First-principles data

When an O atom (bonded to 2 In and 2 Zn; 2.64 Å from the defect) at an O vacancy holding one H (charge +1; as H on metal; the missing O was bonded to 2 In and 2 Zn; nearest metals Zn at 1.9 Å, In at 2.0 Å, Zn at 2.3 Å, In at 2.4 Å and Ga at 3.4 Å) in melt-quenched amorphous InGaZnO₄ (quench rate 3 K/ps) is calculated with HSE06 on r2SCAN geometries (remark: such values missed their lab check; a learned potential made the glass; the sign means little, as η is near 1), the ¹⁷O quadrupole coupling constant (C_Q) is 1.85 MHz.

When a bilayer of GaSe-type Ga2SSe (S-Ga-Ga-Se from the bottom) on HfS2 midway between AbC AccA and AbC BaaB stacking (stacking listed bottom to top, anions in uppercase, layers strained to a common in-plane lattice constant) is calculated with rev-vdW-DF2 (remark: not checked against measurements; sensitive to the choice of valence shells), the energy relative to AbC AccA stacking is 17.81 meV per unit cell and the interlayer spacing d (between the facing atomic planes) is 3.162 Å.

We ran HSE06 on a N_O-Cuᵢ pair in alpha-aluminum(III) oxide (#167) (charge +1, spin 1/2, about C1 symmetry, nucleus: Cu with 1 N at 1.90 Å, 5 O at 1.96 to 2.05 Å and 2 Al at 2.22 to 2.25 Å, part of the defect and with the most spin) and found that its spin-up minus spin-down electron count in the atom's Voronoi cell is 0.626 electrons, its PAW-sphere s spin population of the atom is 0.011 electrons and its d-orbital spin population in the atom's PAW sphere is 0.618 electrons.

When the reaction Si-H* + InMe3 → Si-InMe2* + CH4 (ligand exchange on a hydrogen-ended surface) on Si₀.₅Ge₀.₅(100)-(2×1):H surface (one H per dimer atom) (1.22 nm² surface cell) is calculated with r2SCAN+rVV10 (remark: not checked against measurements; one random arrangement of the alloy), the activation barrier relative to the adsorbed state is 1.03 eV, the TS energy vs. separated reactants is 0.50 eV, the barrier for the back reaction of the adsorbed products is 1.93 eV and the Ea,overall incl. desorption (largest energy increase from any state to a later one) is 1.03 eV.

We ran r2SCAN on an O atom (bonded to 4 Zn; 2.85 Å from the defect) at an O vacancy holding one H (charge -1; as H on metal; the missing O was bonded to 1 In and 3 Zn; nearest metals Zn at 1.5 Å, Zn at 1.9 Å, In at 2.2 Å, Zn at 2.7 Å and Zn at 2.9 Å) in amorphous In-Zn-O with In:Zn = 1:3 (remark: such values missed their lab check; a learned potential made the glass; it may ionize in a larger cell; metals trap two of the electrons, and in HSE06 such forms are almost never as stable as charge +1) and found that its ¹⁷O quadrupole coupling constant (C_Q) is -1.83 MHz and its quadrupolar asymmetry parameter ηQ is 0.82.

When a B_Ga-Fᵢ pair in hexagonal gallium mononitride (trigonal C_3v center, charge q = -1) is calculated with r2SCAN, the bond length r(B–F) in the defect centre is 1.365 Å and the total spin magnetic moment is 0 μ_B.

When the band of the antisymmetric N-C stretch of CH3 bonded to N (2 modes per cell) at the reacting site after the step N-H* + SiMe2(NMe2)2 → N-SiMe(NMe2)2* + CH4 on β-Si₃N₄(0001) functionalized with NH₂ at 6.0/nm² and NH at 6.0/nm² (cell area 1.5 nm²) is calculated with rev-vdW-DF2 (remark: the product may have lower forms), the d_avg of the bonds involved in the stretching mode is 1.453 Å.

When the reaction MoCl5 → MoCl4* + Cl* (dissociative adsorption) on bare HfO₂(1̄11) in the monoclinic phase (1.31 nm² surface cell) is calculated with r2SCAN+rVV10 (remark: the product has a lower form), the zero-point energy correction to the reaction energy from the separated reactants to the product is 0.04 eV.

We ran one-shot HSE06 on r2SCAN+rVV10 orbitals and geometries on an unsupported (101) nanosheet comprising 6 cationic layers of t-Hf₀.₅Zr₀.₅O₂ (P42/nmc) (indexing cell 3.6 × 3.6 × 5.2 Å, Hf–Zr alternating-plane order, bare faces, 2 Sc-for-Hf and 1 O vacancy per 45 Å² cell, dopants in the second cation layer from the surface) (remark: the same calculation in r2SCAN+rVV10 missed its lab check; the doped film is only metastable; the doped film is only metastable with the dopants in the middle; includes a rearrangement of a face with the dopants in the middle) and found that its segregation energy relative to the film midplane, with E_seg < 0 meaning segregation is favourable is -0.518 eV per Sc.

When the band of the C-H stretch of CH3 bonded to N (the highest in wavenumber of 3 such; one mode per cell) at the reacting site after the step O-H* + Hf(NMe2)4 → O-Hf(NMe2)3* + HNMe2 on AlN(101̄0) with 1 ML OH atop surface Al and 1 ML H atop surface N (one per site) (cell area 0.9 nm²) is calculated with rev-vdW-DF2 (remark: not checked against measurements; the product may have lower forms), the infrared intensity per cell for polarization perpendicular to the surface is 1.2 km/mol.

We ran r2SCAN+rVV10 on the Al(001)/BaTiO₃(001)/SrRuO₃(001) capacitor, listed top to bottom, with SrO-ended SrRuO₃ and tetragonal P4mm BaTiO₃, in short circuit (17 cation planes thick, ending in TiO2, cubic perovskite SrRuO3 and fcc Al strained to fit the film, abrupt single-domain model, polarized away from the top interface, reached by spontaneous reversal from the opposite polarity, planes counted from the interface that the polarization points away from) (remark: not checked against measurements; an electrode reconstructed) and found that its DOS at the Fermi level in cation layer 1 is 0.64 per eV per cation, its DOS at the Fermi level in cation layer 2 is 0.0084 per eV per cation, its DOS at the Fermi level in cation layer 3 is 0.46 per eV per cation, its DOS at the Fermi level in cation layer 4 is 0.0044 per eV per cation, its DOS at the Fermi level in cation layer 5 is 0.25 per eV per cation and its DOS at the Fermi level in cation layer 6 is 0.0024 per eV per cation.

When a neutral Te atom on Si's site in clean Si(001) 2×1 surface terminated by two atomic layers of Ge (2.36 nm² surface cell) is calculated with RPBE//r2SCAN+rVV10 (remark: r2SCAN+rVV10 missed its lab check; its electronic state is in doubt; may include the trapping of the dopant's carrier), the energy change on moving the atom from the ninth to the fourth layer, between dimer rows is -0.60 eV.

When the elementary step Ir(cod)(ads) + O(ads) → Ir(ads) + cyclo[CH(O)CH₂CH₂CHCHCH₂CH₂CH](ads) on Ir(100) (cod: 1,5-cyclooctadiene) is calculated with optB88-vdW//rev-vdW-DF2 (remark: this method puts whole depositions too far uphill), the ΔE_rxn (species adsorbed separately) is 1.11 eV.

When an O atom (bonded to 3 In and 1 Ga; 2.62 Å from the defect) at an O vacancy (charge 0; the missing O was bonded to 1 In, 2 Ga and 1 Zn; nearest metals Ga at 1.6 Å, Ga at 1.6 Å, In at 2.2 Å, Zn at 2.4 Å and In at 3.7 Å) in a-InGaZnO (In:Ga:Zn = 2:1:1) is calculated with LAK on r2SCAN geometries (remark: such values missed their lab check; a learned potential made the glass; the sign means little, as η is near 1), the ¹⁷O quadrupole coupling constant (C_Q) is -2.16 MHz.

When *CH₃CH → *CH₂CH + *H over Rh(100) is calculated with r2SCAN+rVV10//rev-vdW-DF2 (remark: the same calculation in rev-vdW-DF2 missed its lab check), the Ea from the adsorbed reactant is 0.49 eV.

When a Be_Ga-C_O pair in β-gallium sesquioxide (#12) (charge +1, on the O site with 3 Ga at 1.84 to 1.94 Å and the Ga site with 4 O at 1.84 to 1.87 Å, atom: O with 1 C at 1.28 Å and 1 Ga at 1.97 Å, 1.3 Å from the defect) is calculated with PBEsol ΔSCF on r2SCAN geometries (remark: such values missed their lab check), the O 1s core-level shift relative to the same site in the perfect crystal is 2.12 eV and the O 1s core-level shift with respect to the site-averaged pristine bulk value is 1.90 eV.

When Pr-doped Pbcn HfO₂ (6.25 cat.% Pr) with compensating O vacancies on 1.56% of O sites (fully relaxed Hf₃₀Pr₂O₆₃ supercell, one special quasi-random structure) is calculated with r2SCAN+rVV10 (remark: not checked against measurements), the shortest edge length of the pseudo-cubic unit cell is 4.971 Å, the intermediate pseudo-cubic cell parameter is 5.208 Å and the length of the longest pseudocubic cell edge is 5.644 Å.

We ran ωB97X-D3(BJ) on an intermediate of the gas-phase ligand exchange Ir(acac)(cod) + SiH(CH3)3 → IrH(cod) + Si(CH3)3(OC(CH3)(CHC(CH3)(O))) (singlet, whose only reacting bonds are the old Ir-O and the new Ir-H; acac: acetylacetonate, cod: 1,5-cyclooctadiene) and found that its Si–O distance (bond formed in the reaction) is 3.14 Å and its bond order (Mayer) of the Si–O bond formed on going from reactants to products is 0.00.

When the gas-phase oxidative addition Rh(Me-amd)(CO)2 + Si2H6 → Rh(Me-amd)(SiH3)2(CO)2 (Me-amd: N,N'-dimethylacetamidinate) is calculated with ωB97X-D3(BJ), the Rh partial charge in the first reactant (Hirshfeld scheme) is 0.22 e, the length of the reacting Si–Si bond in the second reactant is 2.33 Å, the Mayer bond order of the reacting Si–Si bond in the second reactant is 0.95 and the net atomic charge of the reacting Si in reactant 2 by Hirshfeld partitioning is 0.2 e.

We ran r2SCAN+rVV10 on one B atom on free-standing monolayer h-BN with a four-atom hole (one B and its three neighbours) (where it lands) (remark: bonds of the sheet break open) and found that its perpendicular distance to the sheet mid-plane is 0.89 Å, its AIM atomic charge q(B) is -0.28 e, its local magnetic moment of B (PAW sphere) is 0.34 μ_B, its shortest distance from the guest B to the sheet's B is 1.60 Å, its maximum atomic displacement in the sheet is 0.61 Å and its total spin magnetic moment is 1 μ_B.

When the Au_3 cluster on α-cristobalite SiO₂(101) (2.4 OSiMe3/nm², 2.4 OH/nm²) (lowest-energy flat-lying configuration) is calculated with r2SCAN+rVV10 (remark: may include a change of the surface itself; an atom lies within the surface; the flat form isn't level), the minimum intra-cluster Au-Au bond length is 2.52 Å, the shortest bond length to surface H is 2.24 Å, the net Bader charge of the cluster is -0.01 e, the Σm_Hirshfeld over the cluster atoms (spin only) is 0.9 μ_B and the adhesion energy of the cluster to the support, without cluster relaxation energy (positive = attractive) is 1.65 eV.

When Ta(CH₃OH)(CH₃O)₂(NH₂)* → Ta(CH₃O)₂(NH₂)* + CH₃OH* on the N-terminated ε-TaN(101̄1) surface is calculated with optB88-vdW//rev-vdW-DF2 (remark: the same calculation in rev-vdW-DF2 missed its lab check), the Ea from the adsorbed reactant is 0.34 eV.

When GaMe3 adsorbed on bare tetragonal SrTiO3(001), SrO-ended (undissociated, 0.83 molecules/nm²) is calculated with HSE06-D3//r2SCAN+rVV10 (remark: not checked against measurements; the real surface's reconstruction is left out), the adsorption energy (negative if bound) is -2.54 eV.

We ran HSE06 on a V_O complex with 2 N replacing 2 neighboring O, near the a-SiO₂/a-InGaZnO₄ interface (d_int = 6.4 Å (in a-InGaZnO₄, from interface #1)) (remark: one site in one model; a metastable level; the glass itself may hold the carrier; a nearby site is lower; a lower state of another sort isn't counted; the defect moves or rebonds away from this site; includes a wider rearrangement of the stack; this method missed its lab check) and found that its Et − Ev (+2/+1), a-InGaZnO₄ is 1.85 eV.